DFT results

Crystal & Space group & System & Theory & Result \\
\hline
CdI2-type PtSe₂ & - & sheet, layer count 2 & PBE+D3(BJ) & mean distance to the nearest neighbour 2.518 Å; height between the outermost atoms 7.599 Å; mean spacing of the layers 4.975 Å \\
trigonal titanium niobium aluminum carbide (TiNbAlC) & P3̄m1, No. 164 & neutral native C interstitial (Cᵢ), 32-atom supercell, referenced to the pure elements & PET-OMat-S (machine-learned potential) & formation energy 1.27 eV \\